Simulation summary

- Hf₆CoAs₂ (P-62m, #189): r²SCAN abs(CQ) for As 24.0 MHz, max. NQR freq. (As) 12.0 MHz
- NaCo(CO3)(PO4) (P21): r²SCAN+U abs(CQ) for Co 148 MHz, max. NQR freq. (Co) 31.3 MHz, principal component of the electric field gradient at the carbon site 2.51 ×10²¹ V/m², EFG asymmetry parameter η at the C site 0.74, principal component of the electric field gradient at the phosphorus site -1.01 ×10²¹ V/m², EFG asymmetry parameter η at the P site 0.85
- Ca₂Ir₂Cu (Immm, #71): r²SCAN abs(CQ) for Cu 24.7 MHz, max. NQR freq. (Cu) 12.7 MHz
- Ba₂PdCu (R3m, #160): r²SCAN+rVV10 abs(CQ) for Cu 35.7 MHz, max. NQR freq. (Cu) 17.8 MHz